Formula & Space group & Case & Theory & Remark & Result & measured \\
\hline
CrBiS$_3$ & P$\bar{1}$ & tin substituting for bismuth, 1 in every 6 substituted & rVV10 & doubtful: the moment doesn't fit the electron count, so bands are partly filled on this k-mesh & net spin magnetic moment per cell 17.21 μ_B; maximum site-projected spin moment 2.832 μ_B & - \\
clinopyroxene FeNaGe$_2$O$_6$ (001) & - & slab thickness = 10.5 Å & MS1 & not the ground state & magnetization M 0.50 μB per atom & - \\
Ga$_2$PSb (11$\bar{2}$0) & P3m1 & slab thickness = 10.2 Å & r²SCAN & - & electron affinity 3.87 eV & - \\
Y3Pd2Sn3 & P31m & Pt substituting for Pd, 1 in 6 & PET-OMat-S (machine-learned potential) & - & substitutional energy -0.51 eV & - \\
Ga$_5$Co & I4/mcm & neutral cobalt-site vacancy, in the cobalt-rich limit, using a cell of 24 atoms & r2SCAN+rVV10 & - & defect formation energy 1.62 eV & - \\
Cu$_2$PdPt$_8$ (001) & C2/m & slab thickness = 11.8 Å & r²SCAN & - & work function φ 5.19 eV & - \\
Sc2Si3 & Fdd2 & - & N12-SX & - & theoretical E$_g$ 0.00 eV & - \\
ZnCdSb2Te4Cl2 & C2/m & - & vdW-DF3-opt1 & doubtful: it includes the strain energy of another functional's geometry & energy of mixing ΔE$_{mix}$ (reference states: CdSbTe$_2$Cl and ZnSbTe$_2$Cl, both in space group C2/m) 14.07 meV atom⁻¹ & - \\
PtMg$_2$Sr (001) & Cmcm & slab thickness = 4.1 Å & r2SCAN+SOC & - & N(E) within ~0.2 eV of E$_F$ 0.454 states/eV per atom & - \\
Cs3RbGd4Se8 & R-3m & - & r²SCAN & - & ΔH$_f$ -1.99 eV per atom & - \\
CuScGe (10$\bar{1}$0) & P$\bar{6}$2m & slab thickness = 11.1 Å & HISS & - & theoretical E$_g$ 0.00 eV & - \\
Zn$_7$MgS$_4$Se$_4$ & P1 & copper substituting for zinc (site 2 of 7), 1 in every 14 substituted & PBEsol & doubtful & net spin magnetic moment per cell 0.221 μ_B; maximum site-projected spin moment 0.067 μ_B & - \\
MnW$_4$ (100) & I4/m & slab thickness = 10.3 Å & r²SCAN & - & mean NN distance 2.647 Å; slab thickness between the outermost nuclei 9.494 Å; minimum distance between any two atoms 2.521 Å & - \\
Al$_2$Hf$_3$ (100) & P4$_2$/mnm & slab thickness = 11.2 Å & r2SCAN+SOC & doubtful: it includes the strain energy of another functional's geometry & γ$_{surf}$ 2.15 J/m2 & - \\
CuRhIrBa & R3m & neutral copper self-interstitial, 32-atom cell, μ$_i$ = μ$_i$(pure element) & PBEsol & doubtful & defect formation energy 1.00 eV & - \\
Al$_2$CuIr & Fm$\bar{3}$m & neutral antisite copper on the aluminum sublattice, periodic cell with 32 atoms & HSE06 & - & N(E) within ~0.4 eV of E$_F$ 0.297 states/eV per atom & - \\
ScAuAg & P4/mmm & (110) surface, 7.4 Å film & r2SCAN+SOC & - & work function φ 4.12 eV & - \\
TiHfS$_2$Se$_2$ & P3m1 & nitrogen substituting for sulfur (site 2 of 4), 1 in every 12 substituted & rVV10 & - & substitutional energy 0.98 eV & - \\
AgAuScY (110) & F$\bar{4}$3m & slab thickness = 9.8 Å & r2SCAN+D3(BJ)-ATM & - & N(E) within ~0.2 eV of E$_F$ 0.896 states/eV per atom & - \\
tetragonal perovskite lead titanate & - & - & TASK & - & absorption edge at α = 10 μm⁻¹ 4.189 eV; reflectance at 589 nm 15.62 %; RI at 589 nm 2.307; extinction coefficient κ (λ = 589 nm) 0.000; RI at 193 nm 2.500; extinction coefficient κ (λ = 193 nm) 1.001 & refractive index = 2.6977 (at 589 nm) \\
Fe5Al3 & Cmmm & - & HSE06 & - & N(E) within ~0.4 eV of E$_F$ 0.337 states/eV per atom; spin polarization near the Fermi level -28.50 %; maximum site-projected spin moment 2.916 μ_B & - \\
Ga$_2$Ni$_8$Sb (001) & C2/m & slab thickness = 16.4 Å & HSEsol & - & work function φ 4.52 eV & - \\
Al$_2$Pt$_2$MgCa & P$\bar{3}$m1 & - & PBEsol & without LO-TO splitting & ω$_{max}$(Γ) 348 1/cm & - \\
MoTaS$_4$ & Pmma & - & r2SCAN+rVV10 & - & ΔH$_f$ -1.16 eV per atom & - \\